Ti3VC2N2(010) surface (#12), slab thickness = 4.5 Å by HSE06 hybrid DFT (remark: doubtful: it includes the strain energy of another functional's geometry) => surface energy σ 3.2 J m-2
Ag2CdSiTe4(100) surface (#121), slab thickness = 6.3 Å by MS-PBEl (remark: doubtful: it includes the strain energy of another functional's geometry) => surface energy σ 0.1 J m-2
CsScMnBr6 (P312), (11-20) surface, 10.2 Å film by DFT (PBEsol) => surface energy σ 0.2 J m-2
TaCo4Al3(100) surface (#139), slab thickness = 4.1 Å by HSE06 hybrid DFT (remark: doubtful: it includes the strain energy of another functional's geometry) => surface energy σ 2.1 J m-2